{"compound": "NaRb₂As", "space_group": "P6₃/mmc, no. 194", "system": "Te replacing As, 1 out of 8", "method": "mBEEF", "remark": "doubtful", "total spin magnetic moment of the cell [Bohr magnetons]": 0.250, "max. atomic spin moment ms [Bohr magnetons]": 0.011}
{"compound": "fergusonite lutetium orthotantalate", "space_group": "C2/c, no. 15", "system": "Re replacing Lu, 25% Re doping", "method": "r2SCAN", "total spin magnetic moment of the cell [Bohr magnetons]": 2}
{"compound": "PBr5", "space_group": "Pbcm", "system": "neutral Br vacancy (site 1 of 4), 48-atom cell", "method": "LDA", "total spin magnetic moment of the cell [Bohr magnetons]": 1, "max. atomic spin moment ms [Bohr magnetons]": 0.302}
{"compound": "La6P3As2Bi", "space_group": "P-1", "system": "neutral As vacancy, 36-atom cell", "method": "r2SCAN", "remark": "doubtful: the moment doesn't fit the electron count, so bands are partly filled on this k-mesh", "total spin magnetic moment of the cell [Bohr magnetons]": 1.177, "max. atomic spin moment ms [Bohr magnetons]": 0.039}
{"compound": "silicon(IV) oxide", "space_group": "P6₃22, no. 182", "system": "Mg replacing Si, 25% Mg doping", "method": "r2SCAN", "total spin magnetic moment of the cell [Bohr magnetons]": 2, "max. atomic spin moment ms [Bohr magnetons]": 0.472}
{"compound": "K4AgAuP2", "space_group": "C2/m", "system": "neutral K vacancy, 32-atom cell", "method": "PBEsol", "total spin magnetic moment of the cell [Bohr magnetons]": 0.936, "max. atomic spin moment ms [Bohr magnetons]": 0.064}
{"compound": "LaAcK₂S₄", "space_group": "P2/m, no. 10", "system": "Ba replacing La, 1 out of 4", "method": "PBEsol", "remark": "doubtful: the moment doesn't fit the electron count, so bands are partly filled on this k-mesh", "total spin magnetic moment of the cell [Bohr magnetons]": 0.658, "max. atomic spin moment ms [Bohr magnetons]": 0.073}
{"compound": "MoTaN", "space_group": "P4/nmm, no. 129", "system": "Co replacing Ta, 1 out of 8", "method": "HSEsol", "total spin magnetic moment of the cell [Bohr magnetons]": 3.131, "max. atomic spin moment ms [Bohr magnetons]": 2.280}
{"compound": "CuAgO₂", "space_group": "P6₃/mmc, no. 194", "system": "neutral vacant O site, 32-atom simulation cell", "method": "HISS", "total spin magnetic moment of the cell [Bohr magnetons]": 14, "max. atomic spin moment ms [Bohr magnetons]": 1.108}
{"compound": "Cs2KCrBr6", "space_group": "Fm-3m", "system": "neutral Br vacancy, 30-atom cell", "method": "r2SCAN", "total spin magnetic moment of the cell [Bohr magnetons]": 10, "max. atomic spin moment ms [Bohr magnetons]": 3.632}
{"compound": "Ag₂MgSiS₄", "space_group": "I4̄2m, no. 121", "system": "neutral antisite Mg on the Si sublattice, 32-atom simulation cell", "method": "PBEsol", "remark": "doubtful: the moment doesn't fit the electron count, so bands are partly filled on this k-mesh", "total spin magnetic moment of the cell [Bohr magnetons]": 0.904, "max. atomic spin moment ms [Bohr magnetons]": 0.060}
{"compound": "Bi₃LuO₆", "space_group": "R3̄, no. 148", "system": "Cd replacing Lu (site 1 of 2), 1 out of 4", "method": "PBEsol", "total spin magnetic moment of the cell [Bohr magnetons]": 0.971, "max. atomic spin moment ms [Bohr magnetons]": 0.046}
{"compound": "In2Ga6Se7S", "space_group": "P3m1", "system": "Cl substituting for Se (site 3 of 7), 1 in 21", "method": "r2SCAN", "remark": "doubtful", "total spin magnetic moment of the cell [Bohr magnetons]": 0.250, "max. atomic spin moment ms [Bohr magnetons]": 0.023}
{"compound": "Ruddlesden–Popper V₂Sr₃O₇", "system": "K replacing Sr (9-fold site), 1 out of 12", "method": "HSE06", "total spin magnetic moment of the cell [Bohr magnetons]": 7, "max. atomic spin moment ms [Bohr magnetons]": 0.981}
{"compound": "ThOHCl", "space_group": "R-3m", "system": "neutral Cl vacancy, 32-atom cell", "method": "r²SCAN+D4", "total spin magnetic moment of the cell [Bohr magnetons]": 1, "max. atomic spin moment ms [Bohr magnetons]": 0.054}
{"compound": "CuGa3As2Se2", "space_group": "P-4m2", "system": "Co substituting for Cu, 1 in 4", "method": "vdW-DF-C09", "total spin magnetic moment of the cell [Bohr magnetons]": 2.075, "max. atomic spin moment ms [Bohr magnetons]": 1.827}
{"compound": "Ba3WO6", "space_group": "P21/c", "system": "N substituting for O (site 1 of 3), 8.33% N", "method": "optB86b-vdW", "total spin magnetic moment of the cell [Bohr magnetons]": 1.001, "max. atomic spin moment ms [Bohr magnetons]": 0.510}
{"compound": "MoSCl₃", "space_group": "P1̄, no. 2", "system": "As replacing S, 1 out of 8", "method": "N12", "total spin magnetic moment of the cell [Bohr magnetons]": 7.002, "max. atomic spin moment ms [Bohr magnetons]": 0.793}
{"compound": "wurtzite magnesium telluride", "system": "Si replacing Te, 1 out of 18", "method": "r²SCAN+rVV10", "total spin magnetic moment of the cell [Bohr magnetons]": 2, "max. atomic spin moment ms [Bohr magnetons]": 0.746}
{"compound": "Ga₅In₂P₃Sb₄", "space_group": "Cm, no. 8", "system": "O replacing P (next to 4 In), 1 out of 9", "method": "r2SCAN", "remark": "doubtful", "total spin magnetic moment of the cell [Bohr magnetons]": 0.106, "max. atomic spin moment ms [Bohr magnetons]": 0.009}
{"compound": "PtNiLa₂O₆", "space_group": "P2₁/c, no. 14", "system": "neutral vacant O site (site 3 of 3), 40-atom simulation cell", "method": "TASK", "total spin magnetic moment of the cell [Bohr magnetons]": 7.999, "max. atomic spin moment ms [Bohr magnetons]": 1.626}
{"compound": "Cu₂KRb₃P₂", "space_group": "Pm, no. 6", "system": "neutral vacant Rb site (site 3 of 3), 32-atom simulation cell", "method": "HSE06", "remark": "doubtful", "total spin magnetic moment of the cell [Bohr magnetons]": 1}
{"compound": "ZnLiNaTe₂", "space_group": "P3m1, no. 156", "system": "Hg replacing Na, 1 out of 9", "method": "r2SCAN", "remark": "doubtful: the moment doesn't fit the electron count, so bands are partly filled on this k-mesh", "total spin magnetic moment of the cell [Bohr magnetons]": 0.500, "max. atomic spin moment ms [Bohr magnetons]": 0.159}
{"compound": "Pb₂MgSSe₂", "space_group": "P3m1, no. 156", "system": "neutral antisite Pb on the S sublattice, 24-atom simulation cell", "method": "MS-B86bl", "remark": "doubtful: the moment doesn't fit the electron count, so bands are partly filled on this k-mesh", "total spin magnetic moment of the cell [Bohr magnetons]": 1.886, "max. atomic spin moment ms [Bohr magnetons]": 0.330}